Q: What does r²SCAN+rVV10 give for AlMe2Cl adsorbed on GaAs(100)-(2×2), ending in As dimers with one H each (associative (non-dissociative) adsorption at 0.78 nm⁻²) (remark: not checked against measurements)?
A: The adsorption energy (against half a free [AlMe2Cl]2 molecule) is -0.41 eV.

Task: estimate the optB88-vdW//rev-vdW-DF2 result for the RhCl(CO)* → Rh(CO)* + Cl* step on the Si-terminated RhSi(011) slab (MnP prototype, axes b < a < c) (remark: the same calculation in rev-vdW-DF2 missed its lab check).
Answer: activation barrier from the adsorbed reactant 0.31 eV

Q: What does LAK on r²SCAN geometries give for a Zn atom (bonded to 5 O at 1.93 to 2.27 Å) in amorphous InGaZnO4 (cooled at 270 K/ps) (defect-free, quenched sample 4) (remark: such values missed their lab check; a learned potential made the glass)?
A: The quadrupole coupling C_Q of ⁶⁷Zn is 24.3 MHz.

Task: estimate the r²SCAN+rVV10 result for an O atom (in OH; bonded to H, and to Ta of the surface) of reacted acetic acid (split into C2H3O (on Ta) and OH (on Ta)) on distorted form of the adsorbate-free c-TaN(100) surface (surface coverage 0.65 nm⁻²) (remark: the thin slab distorts; the surface is metastable, as it has a lower form; other products may be lower).
Answer: bond length O-H 0.96 Å, bond length O-Ta (to the surface) 1.95 Å and height above the adsorbate-free surface's top heavy atom 1.5 Å

Task: estimate the HSE06 result for ferroelectric HfO₂ (space group Pca2_1) with yttrium on 12.5% of the cation sites filling contiguous a-normal cation layers in succession and compensated by vacancies on 3.12% of the oxygen sites (Hf₂₈Y₄O₆₂ supercell, zero stress) (remark: not checked against measurements).
Answer: calculated band gap (counting any defect levels) 5.57 eV

Q: What does r²SCAN+rVV10 give for tetrakis(dimethylamido)hafnium adsorbed on a full inhibitor layer of trichloro(propyl)silane (bound by Si(nPr)Cl3 → SiC3H7Cl* + 2 Cl*; 1.3 per nm²) on clean (0001) surface of ruthenium (1.57 nm² surface unit cell) (remark: the inhibitors move aside, over an unknown barrier)?
A: The shortest distance from the molecule's N to the surface's Ru is 2.30 Å, the height of the precursor's Hf above the undisturbed layer's top heavy atom is -1.9 Å and the net Bader charge of the adsorbed molecule is 0.23 e.

Q: What does r²SCAN+rVV10 give for an individual Pt atom on the (111) surface of Ag?
A: The distance to the nearest Ag atom (at its lowest site) is 2.60 Å, the height above the clean surface's outermost atom (at its lowest site) is 1.89 Å, the Bader charge (at its lowest site) is -0.43 e and the magnitude of its Hirshfeld spin moment (at its lowest site) is 0.00 μB.

Task: estimate the r²SCAN result for the recoil ejection of SiF from the surface of H-terminated Si(100)-(2×1) (initially one H per dimer atom) with 6.8 H atoms per nm² replaced by F (outward momentum normal to the surface imparted to the entire SiF moiety, attached via 3 Si–Si bonds with its Si lying 1.51 Å beneath the topmost atom, 1.18 nm² simulation cell, 0 K).
Answer: mean length of its Si-Si bonds to the surface (before the kick) 2.37 Å, Si-F bond length within the group (before the kick) 1.61 Å and total Bader charge of the group (before the kick) -0.03 e

Task: estimate the LAK result for MoBe12 (I4/mmm) (r2SCAN structure).
Answer: mean Fermi velocity 7.61 ×10⁵ m/s

Q: What does HISS give for V_O near the Al₂O₃/GaN(0001) interface (interface 1 between GaN (Ga face, (0001)) and amorphous Al₂O₃, 3.1 Å into the Al₂O₃, 3 Al nearest neighbours) (remark: one site in one model; a metastable level in HSE06; the same calculation in HSE06 missed its lab check)?
A: The transition level above valence band of GaN (+1/0) is 3.05 eV.

Q: What does HSE06 on r²SCAN geometries give for an O atom (bonded to 1 In and 2 Ga at 1.81 to 2.16 Å) (the lower in coupling of 2 such) in a-In-Ga-O (cation ratio In:Ga = 1:1) (pristine, quenched model 4) (remark: such values missed their lab check; a learned potential made the glass)?
A: The quadrupole coupling C_Q of ¹⁷O is 4.08 MHz.

Task: estimate the a mean-field microkinetic model on RPBE//rev-vdW-DF2 (worse than guessing on published processes) result for thermally driven molybdenum ALD on (110)-oriented Mo with (η5-C5H5)Mo(CO)3H, O₂ and NH₃ dosed in that order (doses: 10 Pa for 2 s then 100 Pa for 10 s then 100 Pa for 10 s, with 5 s purges) (remark: this model missed its lab check; the model has no sink for the precursor's carbon, so any that stays limits growth; no sign that the precursor is stable; saturation is unsure, as dense layers rebuild the surface; near this end, growth that counts as self-limited may still rise with the dose).
Answer: highest temperature of the ALD window (scanned from 50 to 400 °C) 400 °C